Computed values

Ag5IF4 [#12] was studied in r²SCAN, where its minimum Ag–F interatomic distance equals 2.20 angstrom and its minimum Ag–I interatomic distance equals 2.87 angstrom.
Within r²SCAN, PtRhLa2 [#38] is found to have a minimum La–Rh interatomic distance of 2.92 angstrom and a minimum Rh–Pt interatomic distance of 3.00 angstrom.
SnZrKF7 [#53] was studied in r²SCAN, where its minimum Zr–F interatomic distance equals 2.01 angstrom, its minimum Sn–F interatomic distance equals 2.13 angstrom and its minimum K–F interatomic distance equals 2.78 angstrom.
Y6SrTe8 [#225] was studied in r²SCAN+rVV10, where its minimum Y–Te interatomic distance equals 3.08 angstrom and its minimum Sr–Te interatomic distance equals 3.23 angstrom.
Within r²SCAN, Y2Pd6Sb3 [P-62m] is found to have a minimum Pd–Sb interatomic distance of 2.55 angstrom and a minimum Y–Pd interatomic distance of 3.16 angstrom.
Zr4Fe3Rh [Pmmm] was studied in r²SCAN, where its minimum Zr–Fe interatomic distance equals 2.73 angstrom and its minimum Zr–Rh interatomic distance equals 2.80 angstrom.
Within r²SCAN+U+rVV10, RbMoBr3Cl3 [Cm] is found to have a minimum Mo–Cl interatomic distance of 2.31 angstrom, a minimum Mo–Br interatomic distance of 2.43 angstrom and a minimum Rb–Cl interatomic distance of 3.45 angstrom.
SnAgYS3 [#62] was studied in r²SCAN, where its minimum Ag–S interatomic distance equals 2.47 angstrom, its minimum Sn–S interatomic distance equals 2.62 angstrom and its minimum Y–S interatomic distance equals 2.73 angstrom.